First-principles data

Task: estimate the AM05 result for orthorhombic VAg3Au (Cmcm, #63) (remark: not the ground state; doubtful: it includes the strain energy of another functional's geometry).
Answer: energy of mixing from VAu4 and VAg4 in the I4/mmm structure 22.18 meV/atom